Simulation summary

crystal & symmetry & theory & remark & Pugh's ratio B/G & vl [km/s] & transverse sound velocity [km/s] & mean sound velocity vm [km/s] & Debye temperature [K] & lower limit of lattice thermal conductivity [W/(m·K)] \\
\hline
ThAl & Cmcm, #63 & r2SCAN & metallic, and in good metals electrons carry most of the heat & 1.80 & 4.04 & 2.28 & 2.54 & 252 & 0.53 \\